Computed values

## Mn3WO6 [R-3], -0.5% uniaxial strain along [11-20]
PBEsol results
remark: not the ground state; doubtful: the gap is so narrow that the bands may be inverted
hole effective mass (harmonic mean over directions): 1.913 m0

## C6H6In2F2S4 [P-1], at 1 GPa
HSE06+D3 results
remark: doubtful
hole effective mass (harmonic mean over directions): 3.980 m0

## Cu2AuInTiSe4 [P-42m]
PBEsol results
hole effective mass (harmonic mean over directions): 0.916 m0

## SrZrN2 [I-42d], under an applied pressure of 3 GPa
LAK results
hole effective mass (harmonic mean over directions): 1.128 m0

## Ga2AlP3 [Cm]
r2SCAN results
hole effective mass (harmonic mean over directions): 0.266 m0

## Cu2SiSe3 [P21/c], (001) plane strained biaxially by +1.5%
PBEsol results
hole effective mass (harmonic mean over directions): 1.179 m0
energy difference ΔE with respect to the unstrained lattice: 2.328 meV/atom
mean in-plane stress (negative in compression): 1.248 GPa

## CuAs2O4 [P42/mbc], +1.5% biaxial strain in the (110) plane, other dimensions held
r2SCAN+D3(BJ) results
remark: doubtful
hole effective mass (harmonic mean over directions): 2.728 m0

## Pb2Sn2HgS5 [Cm], +1.5% biaxial strain in the (001) plane
r2SCAN results
remark: doubtful
hole effective mass (harmonic mean over directions): 0.365 m0

## AlAsSiS [P3m1], +1% biaxial strain in (0001), no Poisson relaxation
r2SCAN+D3(BJ) results
hole effective mass (harmonic mean over directions): 0.501 m0
median optical transition energy: 5.114 eV
energy difference ΔE with respect to the unstrained lattice: 2.243 meV/atom
mean in-plane stress (negative in compression): 1.620 GPa

## AgGaTe2 [I-42d], (001) plane strained biaxially by +1.5%
r2SCAN results
hole effective mass (harmonic mean over directions): 0.166 m0
energy difference ΔE with respect to the unstrained lattice: 1.903 meV/atom
mean in-plane stress (negative in compression): 0.677 GPa

## ordered Sn0.5Ge2.5N4 [F-43m], lattice fixed to that of SnSi5N8
r2SCAN results
hole effective mass (harmonic mean over directions): 0.891 m0
isotropic shear modulus μ (Hill approximation): 174.3 GPa
Young's modulus E in the Hill approximation: 460.6 GPa
elastic stiffness constant C11: 566.2 GPa
elastic stiffness constant C12: 362.0 GPa

## AlBN2 [Pmm2], under an applied pressure of 4 GPa
revTPSS results
hole effective mass (harmonic mean over directions): 1.180 m0

## GeSiO4 [Fdd2], +1.5% uniaxial strain along [001]
vdW-DF-cx results
hole effective mass (harmonic mean over directions): 2.268 m0
energy difference ΔE with respect to the unstrained lattice: 0.542 meV/atom
applied uniaxial stress (σ > 0 for tension): 0.810 GPa

## PbHg2MgTe4 [R3m]
r2SCAN results
hole effective mass (harmonic mean over directions): 0.205 m0

## Co4P6N12O [I-43m]
BEEF-vdW results
remark: not the ground state
hole effective mass (harmonic mean over directions): 4.101 m0
maximum site-projected spin moment: 2.517 Bohr magnetons

## Ca3TeO6 [R-3]
TASK results
hole effective mass (harmonic mean over directions): 2.186 m0

## Al4ZrGeS10 [Amm2]
LDA results
hole effective mass (harmonic mean over directions): 0.559 m0

## In4SnS4 [Pa-3]
r2SCAN results
hole effective mass (harmonic mean over directions): 0.542 m0

## phenanthrene (C14H10)
PBEsol+D3(BJ) results
hole effective mass (harmonic mean over directions): 2.335 m0

## ordered Cd0.125Zn0.875S0.625Se0.375 [P3m1]
HLE16 results
hole effective mass (harmonic mean over directions): 0.661 m0

## ScHBrI [P3m1]
r2SCAN+D3(BJ) results
hole effective mass (harmonic mean over directions): 1.250 m0

## Cs3MoO3Cl3 [R3]
PBEsol results
remark: doubtful
hole effective mass (harmonic mean over directions): 3.342 m0

## SrPbSn2O6 [I-42m], (100) plane strained biaxially by +3%
LDA results
hole effective mass (harmonic mean over directions): 1.211 m0

## CsLuCl2Br2 [R3m], under an applied pressure of 1.5 GPa
rev-vdW-DF2 results
remark: doubtful
hole effective mass (harmonic mean over directions): 1.354 m0

## C6H12N2PdS4 [P-1]
r2SCAN+rVV10 results
hole effective mass (harmonic mean over directions): 2.770 m0

## ilmenite-type ZnSnO3, ε_[0001] = -1%, uniaxial
mBJ results
remark: doubtful
hole effective mass (harmonic mean over directions): 2.886 m0

## ordered ZnS0.25Se0.5Te0.25 [P-4m2]
PBEsol results
hole effective mass (harmonic mean over directions): 0.236 m0
isotropic shear modulus μ (Hill approximation): 28.39 GPa
Young's modulus E in the Hill approximation: 74.25 GPa
elastic stiffness constant C11: 111.0 GPa
elastic stiffness constant C12: 30.98 GPa

## YBO2Se [Cmc21], ε_[010] = +1.2%, uniaxial
r2SCAN results
remark: doubtful
hole effective mass (harmonic mean over directions): 0.732 m0

## Se [C2221], ε_[010] = -2%, uniaxial
r2SCAN+D3(BJ) results
remark: doubtful: it relaxed to a cell whose proportions differ from the given one's by over 8%
hole effective mass (harmonic mean over directions): 0.826 m0
energy difference ΔE with respect to the unstrained lattice: 0.456 meV/atom
applied uniaxial stress (σ > 0 for tension): -0.145 GPa
lab value: unstrained Se (trigonal, P3121): hole mass 1.4 m_e (density-of-states)

## scheelite-type CaWO4, (100) plane strained biaxially by +1%
PBEsol results
remark: doubtful
hole effective mass (harmonic mean over directions): 2.034 m0

## PtS2Cl6 [P-1], under an applied pressure of 1 GPa
r2SCAN+D3(BJ) results
remark: doubtful
hole effective mass (harmonic mean over directions): 2.341 m0

## LiSr2AuO4 [P4/mmm], +2% biaxial strain in (001), no Poisson relaxation
mBJ results
hole effective mass (harmonic mean over directions): 1.606 m0